DFT results

ScAlPAs (P3m1) / DFT (LDA) / electron band mass: 0.70 m0
BeZn7S5Se3 (P3m1) / r²SCAN+rVV10 / electron band mass: 0.19 m0